With PBEsol+DMFT at 600 K, we obtain for magnesium manganese oxide (Mg3MnO4) (#221) (double counting: following, kelvin: 600) a magnetic ions' share of the states at the poorer edge of the gap by DMFT, taken as 0 if there is no gap or a wide band sets it of 0.0 %.